Within GAM, Ti substituting for Zr in Zr4AuAs (P4/mcc) (1 in 16) is found to have a density of electronic states g(E) within roughly 0.4 eV on either side of the Fermi level of 0.855 states/eV per atom.
The (110) facet of BaAg2Sb2 (P4/nmm) (4.8 Å thick layer) was studied in MS0 (remark: doubtful: it includes the strain energy of another functional's geometry), where its surface energy equals 0.58 J/m^2.
Within hybrid DFT (HSE06), Mg3ZnHgSTe4 (Cm) is found to have a calculated VBM–CBM gap of 1.00 eV.
Cu3SbTe2Se2 (C2) was studied in hybrid DFT (HSE06), where its calculated VBM–CBM gap equals 0.00 eV.
Within HSE03, the (100) facet of La2NiGaSi2 (Imm2) (8.3 Å thick layer) is found to have a calculated VBM–CBM gap of 0.00 eV.
The neutral point defect Va_As (8-fold site) in Ca2La4As3N2 (I4/mmm) (33 atoms per supercell, pure elements as reference) was studied in SevenNet-0 (machine-learned potential), where its defect formation enthalpy ΔH_f equals 3.58 eV.
Within hybrid DFT (HSE06), NiAs-type SnCu is found to have a density of electronic states g(E) within roughly 0.4 eV on either side of the Fermi level of 0.271 states/eV per atom.
NbMo4 (I4/m) was studied in HISS, where its density of electronic states g(E) within roughly 0.2 eV on either side of the Fermi level equals 0.369 states/eV per atom.